With BEEF-vdW, we obtain for MgBeCd4Se2Te4 [C2] (+2% uniaxial strain along [010], other dimensions held) a strain energy E_s of 1.614 meV atom⁻¹ and a σ_uniaxial (tensile > 0) of 0.985 GPa. With optB88-vdW, we obtain for CsKH2S2 [Pm] (+2% biaxial strain in the (100) plane) a strain energy E_s of 1.757 meV atom⁻¹ and a mean in-plane normal stress in the tension-positive convention of 0.497 GPa. With r2SCAN meta-GGA, we obtain for ordered Ge0.125Si0.875 [P-4m2, #115] (-3% uniaxial deformation along [001]) a strain energy E_s of 7.478 meV atom⁻¹ and a σ_uniaxial (tensile > 0) of -3.796 GPa. Calculations on Pb3Se5Zn2 [R3m, #160] (+1% biaxial strain parallel to (0001)) with rVV10 yield a strain energy E_s of 1.219 meV atom⁻¹ and a mean in-plane normal stress in the tension-positive convention of 0.681 GPa. Calculations on Rb2TlInO4 [P2/m] (+2% biaxial strain in the (010) plane) with DFT (PBEsol) yield a strain energy E_s of 5.806 meV atom⁻¹ and a mean in-plane normal stress in the tension-positive convention of 2.840 GPa. Calculations on Ti6SeO5 [P-62m] (+2% biaxial strain in the (10-10) plane, other dimensions held) with DFT (PBEsol) yield a strain energy E_s of 13.41 meV atom⁻¹ and a mean in-plane normal stress in the tension-positive convention of 9.648 GPa. Calculations on As2Ge2Te5 [P-3m1, #164] (-2.25% uniaxial deformation along [11-20]) with r2SCAN+rVV10 yield a strain energy E_s of 3.625 meV atom⁻¹ and a σ_uniaxial (tensile > 0) of -1.896 GPa. Calculations on digallium pentatelluride [I4/m, #87] (+2.4% [001] uniaxial strain, lateral dimensions fixed) with AM05 yield a strain energy E_s of 3.063 meV atom⁻¹ and a σ_uniaxial (tensile > 0) of 1.325 GPa. With r2SCAN meta-GGA, we obtain for 10H-SiC [P3m1] (+1% uniaxial strain along [0001]) a strain energy E_s of 1.803 meV atom⁻¹ and a σ_uniaxial (tensile > 0) of 5.561 GPa. Calculations on Ge2MoNi2Pd [P4mm, #99] (-0.5% uniaxial deformation along [001]) with SevenNet-l3i5 (machine-learned potential) yield a strain energy E_s of 0.170 meV atom⁻¹ and a σ_uniaxial (tensile > 0) of -0.785 GPa. With PET-OMAD-S (machine-learned potential), we obtain for AlGaInN3 [P3m1, #156] (+2% [0001] uniaxial strain, lateral dimensions fixed) a strain energy E_s of 5.199 meV atom⁻¹ and a σ_uniaxial (tensile > 0) of 6.678 GPa. Calculations on Y2ScInN4 [P4/mmm] (-0.5% biaxial strain in the (001) plane) with BEEF-vdW yield a strain energy E_s of 0.762 meV atom⁻¹ and a mean in-plane normal stress in the tension-positive convention of -1.669 GPa.